Calculated properties

Within DFT-r2SCAN, C on O's site in HfZrO4 [Pc] (on the O site with 2 Hf + 2 Zr neighbours at a mean 2.19 Å, net spin 0 μB at charge +4 and 1 μB at charge +3, in a metastable form at charge +4) (remark: it has rearranged away from the named sites; such values missed their lab check) is found to have a free-to-bound emission linewidth at 0 K (electron capture in charge state +4) of 0.54 eV.
Within HSE06 on r2SCAN+rVV10 geometries, a bilayer of GaSe-type GaInS2 (S-Ga-In-S from the bottom) in AbbA CaaC stacking (stacking listed bottom to top, anions in uppercase) (remark: not checked against measurements) is found to have a valence band maximum with respect to the top-side vacuum level, at 0.21 of the Γ→K distance of -6.985 eV, a VBM weight on layer 1 from the bottom of 22 %, a VBM weight on layer 2 from the bottom of 78 %, a CBM energy at the Γ point referenced to the top-surface vacuum level of -4.667 eV, a layer 1 contribution to the CBM (layers counted from the bottom) of 86 % and a layer 2 contribution to the CBM (layers counted from the bottom) of 14 %.
Within r2SCAN+rVV10, N2 adsorbed on the hydroxylated monoclinic HfO2 (001) surface (7.6 bridging OH/nm²) (0.95 intact molecules per nm²) is found to have a q_ads (Bader, net) of -0.01 e and a vacuum level shift ΔE_vac due to adsorption of -0.12 eV.
Within rev-vdW-DF2, adsorbed TiCl on Al-terminated Al3Ti(110) carrying 10.7 pre-adsorbed C per nm² (surface cell area 1.4 nm²) (remark: the surface itself rearranges; an adsorbed state may be short-lived; the layer has a lower arrangement that the search missed; may include a further rebuilding of the surface) is found to have a d(Ti_ads–Al_surf), shortest of 2.65 Å, a shortest Ti_ads–Ti_surf distance of 2.86 Å, a d(Cl_ads–Al_surf), shortest of 2.33 Å and an intramolecular Ti–Cl bond length of the adsorbed species of 2.59 Å.
A C atom (bonded to 3 H and C; 0.9 Å above the adsorbate-free surface's top heavy atom) of intact adsorbed iPrOH on dried a-SiO2 with strained, exposed Si atoms and 1.4 free OH groups per nm² (adsorbed at an areal density of 0.69/nm²) was studied in HSE06 ΔSCF on r2SCAN+rVV10 geometries (remark: not checked against measurements; one small patch, and a learned potential made the glass; the surface is metastable, as it has a lower form; at best metastable, as a reacted form is lower), where its C 1s CLS referenced to C bonded to 3 H and C in the free iPrOH molecule, mean of 2 such atoms equals 0.61 eV.
the tetragonal polymorph of HfO2 (P42/nmc) with 6.25% of its cation sites taken by Sc and 6.25% by P (cell and ions relaxed to zero stress, single Hf28Sc2P2O64 SQS cell) was studied in DFT-r2SCAN (remark: not checked against measurements; the tetragonal cell is distorted, and is tetragonal only on average), where its theoretical bandgap energy (counting any defect levels) equals 4.91 eV.
Within rev-vdW-DF2, adsorbed CHCCHCHCCH on Rh(100) is found to have a d(C_ads–Rh_surf), shortest of 1.99 Å and a longest C–C bond in the adsorbed species of 1.46 Å.
A C atom (bonded to H and 2 O, and to O of the surface) of intact adsorbed HCOOH on hydroxylated bixbyite In2O3(111) substrate with 3.4 × 10¹⁴ bridging OH groups/cm² (adsorbed at an areal density of 0.56/nm²) was studied in PBEsol ΔSCF on r2SCAN+rVV10 geometries (remark: not checked against measurements; at best metastable, as a reacted form is lower), where its C 1s XPS peak shift on the binding-energy scale (zero at C bonded to H and 2 O in gas-phase HCOOH) equals -2.76 eV.
An O atom (bonded to 1 In, 1 Ga and 1 Zn; to 2 In, 1 Ga and 1 Zn without the defect; 1.81 Å from the defect) at an O vacancy (charge +2; the missing O was bonded to 1 In, 1 Ga and 1 Zn; nearest metals In at 2.2 Å, Ga at 2.3 Å, Zn at 2.4 Å, Zn at 3.2 Å and Zn at 3.3 Å) in amorphous In-Ga-Zn-O (In:Ga:Zn = 1:1:2) was studied in LAK on r2SCAN geometries (remark: such values missed their lab check; a learned potential made the glass), where its C_Q(¹⁷O) equals 4.17 MHz.
Within r2SCAN+rVV10, a capacitor at V = 0 (film: wurtzite Ga0.67Sc0.33N (0001), both electrodes: TiC (111) with Ti termination) (rock-salt TiC contacts strained to fit a film 8 cation layers thick, ordered alloy with the less common cation in zigzag chains, single polarization domain) (remark: not checked against measurements) is found to have a minor principal strain imposed on the electrode to fit the film (positive in tension) of -6.3 % and a maximum principal strain of the electrode matched to the film (tensile positive) of -6.3 %.
Within r2SCAN+rVV10//rev-vdW-DF2, the sublimation 1/2 Fe2(iPr-amd)4(s) → FeC16H34N4(g) (crystalline molecular solid, C2/c symmetry, primitive-cell Z = 2) (remark: the same calculation in rev-vdW-DF2 missed its lab check on differences between like compounds) is found to have a sublimation energy excluding zero-point and thermal contributions of 157.8 kJ/mol and a latent heat of sublimation at 298 K, estimated by subtracting 2RT from the static energy of 152.8 kJ/mol.
bulk AlP (F-43m) in which C substitutes for 6.25% of the Al (N_C = 1.5×10²¹ cm⁻³) (periodically repeated neutral dopants, lattice constants fixed at the undoped r2SCAN values, no SOC) was studied in HSE06 on r2SCAN geometries (remark: not checked against measurements; other states lie between the host-like edges), where its theoretical doping-induced band gap change between the host-like band edges equals -0.057 eV and its theoretical occupied–unoccupied gap of the doped cell on the sampled k-grid equals 0.232 eV.
Mo on Ti's site in tetragonal SrTiO3 [I4/mcm] (net spin 1 μB at charge +1 and 2 μB at charge 0) was studied in DD-r2SCAN (remark: the carrier changes its orbital on the way; depends on the cell's size; may include a distortion of the host itself; such barriers missed their lab check, and real ones can be far lower), where its classical electron-capture energy barrier from the crossing of the configuration-coordinate curves, initial charge +1 equals 0.00 eV, its Marcus activation energy for electron capture by the defect in charge state +1 equals 0.00 eV and its nonradiative hole capture barrier in the Marcus approximation, charge state 0 before capture equals 1.12 eV.
An O atom (bonded to 4 In and 1 Zn; to 4 In without the defect; 3.98 Å from the defect) at interstitial H (charge -1; as a hydroxyl; nearest metals Zn at 2.5 Å, Zn at 2.7 Å, In at 2.7 Å, In at 3.0 Å and In at 3.0 Å) in a-InZnO (In:Zn = 2:1) was studied in LAK on r2SCAN geometries (remark: such values missed their lab check; a learned potential made the glass; the structure isn't a minimum in HSE06; it may ionize in a larger cell; metals trap two of the electrons, and in HSE06 such forms are almost never as stable as charge +1; includes a lasting rearrangement of the glass), where its C_Q(¹⁷O) equals 1.43 MHz.
gaseous Ru(acac)2(cod) (name: bis(acetylacetonato)(1,5-cyclooctadiene)ruthenium) was studied in binary-encounter-Bethe (BEB) theory on Hartree-Fock orbitals with an ωB97M-V threshold (remark: not checked against measurements), where its peak total electron-impact ionisation cross-section equals 52.6 Å² and its incident electron energy at maximum ionization cross section equals 80 eV.
Within DFT-HSE06, Hf replacing Y neighboring an O interstitial (Hf_Y–O_i) in C-type yttrium sesquioxide (minimum-energy configuration at every charge state) (remark: not checked against measurements) is found to have a change in defect formation energy at -1.5% volumetric strain under hydrostatic deformation, charge state +1, Fermi level at the VBM of 2 meV, a change in defect formation energy at +1.5% volumetric strain under hydrostatic deformation, charge state +1, Fermi level at the VBM of -1 meV, a change in defect formation energy at -2% biaxial strain in the (001) plane, most favorable orientation, charge state +1, Fermi level at the VBM of -35 meV, a change in defect formation energy at +2% biaxial strain in the (001) plane, most favorable orientation, charge state +1, Fermi level at the VBM of -20 meV, a change in defect formation energy at -1% strain under uniaxial stress along [110] for charge state +1, most favorable orientation, Fermi level at the VBM of -39 meV and a change in defect formation energy at +1% strain under uniaxial stress along [110] for charge state +1, most favorable orientation, Fermi level at the VBM of -52 meV.